BKS (force field) predicts that stishovite (SiO2) has a ΔE (vs. Pa-3 phase) of -468.4 meV/atom.